trigonal HfSnPtTe6 (space group P3m1, #156)
functional: LDA
D(E) averaged from about 0.2 eV below to about 0.2 eV above EF: 0.350 states/eV per atom

hexagonal VNbCo6 (space group P-6m2, #187)
functional: WC
D(E) averaged from about 0.2 eV below to about 0.2 eV above EF: 0.906 states/eV per atom

L12 CrPt3
functional: HSE
D(E) averaged from about 0.2 eV below to about 0.2 eV above EF: 0.998 states/eV per atom
near-EF spin polarization: 45.39 %
isotropic shear modulus μ (Hill approximation): 40.17 GPa
polycrystalline Young's modulus (Hill): 113.2 GPa
C11: 232.0 GPa
C12: 196.2 GPa

tetragonal Fe3Co3Pd2 (space group P4mm, #99), 3 GPa
functional: TM
D(E) averaged from about 0.2 eV below to about 0.2 eV above EF: 0.566 states/eV per atom
near-EF spin polarization: -48.51 %
maximum local spin moment: 2.902 μB

cubic Cu3Ga (space group Fm-3m, #225)
functional: HSE
D(E) averaged from about 0.2 eV below to about 0.2 eV above EF: 0.220 states/eV per atom
mean carrier speed at the Fermi energy: 14.40 10⁵ m/s

tetragonal Fe2PtAl3 (space group P4/mmm, #123), under uniaxial strain of -2% in the [100] direction
functional: r2SCAN+rVV10
D(E) averaged from about 0.2 eV below to about 0.2 eV above EF: 0.509 states/eV per atom
near-EF spin polarization: -50.86 %
maximum local spin moment: 0.333 μB

monoclinic IrSnS4 (space group P2/m, #10)
functional: rVV10
D(E) averaged from about 0.2 eV below to about 0.2 eV above EF: 0.506 states/eV per atom
isotropic shear modulus μ (Hill approximation): 32.14 GPa
polycrystalline Young's modulus (Hill): 81.40 GPa
ν_VRH: 0.267

CaF2-type PtAl2
functional: HSE
D(E) averaged from about 0.2 eV below to about 0.2 eV above EF: 0.327 states/eV per atom
mean carrier speed at the Fermi energy: 12.10 10⁵ m/s